Computed values

Formula, Symmetry, Theory, Remark, Formation energy referenced to the P4/mmm phases of Cs2PbSnBr6 and Cs2CaSnBr6 [meV atom⁻¹]
Cs4CaPbSn2Br12, I4/mmm, PET-OMAD-S (machine-learned potential), doubtful: the cell and its end members may not have kept one structure, 2.628